With LAK on r2SCAN geometries, we obtain for a Ga atom (bonded to 4 O; to 5 O without the defect; 2.33 Å from the defect) at an O vacancy (charge +2; the missing O was bonded to 2 Ga and 2 Zn; nearest metals Ga at 2.1 Å, Zn at 2.2 Å, Zn at 2.3 Å, Ga at 2.3 Å and In at 3.4 Å) in a-InGaZnO4 obtained at a quenching rate of 3 K ps⁻¹ (remark: such values missed their lab check; a learned potential made the glass) a ⁷¹Ga QCC (C_Q) of 19.4 MHz.